Computed values

Crystal; Symmetry; Case; Method; Remark; Adsorption energy per F atom relative to ½ F2 (negative = bound, no ZPE) [eV]
TiN; Fm-3m; free-standing 1.06 nm thick (100) film, 5 atomic layers, with 5.6 F atoms/nm² adsorbed in an ordered layer on the top face; PBEsol on rescaled r2SCAN geometries; not checked against measurements; -3.98
cubic Pt; Fm-3m, No. 225; free-standing 1.13 nm thick (111) film, slab of 5 atomic layers, ordered F adlayer (7.5 atoms/nm²) on the top surface; RPBE on rescaled PBEsol geometries; not checked against measurements; -1.67
cubic Au; Fm-3m, No. 225; free-standing 0.71 nm thick (111) film, slab of 3 atomic layers, ordered F adlayer (6.8 atoms/nm²) on the top surface; r²SCAN; not checked against measurements; -1.79